Simulation summary

Cd2MgS2Te in I-4m2 by SevenNet-l3i5 (machine-learned potential) → elastic stiffness c44 20.20 GPa, polycrystalline Poisson's ratio ν (Hill average) 0.351, longitudinal sound velocity v_l (polycrystalline) 3.902 km s⁻¹, transverse wave speed c_T in a polycrystalline solid 1.870 km s⁻¹, Debye temperature from elastic constants 205.7 K
MoN2 (molybdenum dinitride) in P-6m2, -1% biaxial strain in the (0001) plane by PBEsol+DMFT → largest screened d-shell local moment in the paramagnetic phase 0.000 μB, highest instantaneous on-site magnetic moment of the d electrons 1.660 μB
Ag3Cd2BiO6 in C2/m by hybrid DFT (HSE06) (remark: doubtful) → calculated VBM–CBM gap 0.8 eV
VSTe in P-6m2 by r2SCAN+rVV10 → net magnetization 0.4 μB per atom
K6OTe2 in P-3m1 by DFT-PBEsol → directionally averaged hole effective mass (harmonic mean) 1.025 mₑ, G_VRH 11.10 GPa, polycrystalline Young's modulus (Hill) 27.59 GPa, elastic stiffness c11 33.55 GPa, elastic stiffness c12 8.64 GPa
Ru2VZr in P4/mmm by AM05 → DOS within ~0.4 eV of E_F 1.246 states/eV per atom, spin polarization near the Fermi level 32.81 %, highest spin moment of any atom 0.649 μB
Ga2BaTe4 in Cccm by DFT-PBEsol → bulk modulus K 24 GPa
SiHF3 (trifluorosilane) in Cmc21 by vdW-DF-cx (remark: without LO-TO splitting) → highest-frequency Γ mode without LO–TO splitting 2290 1/cm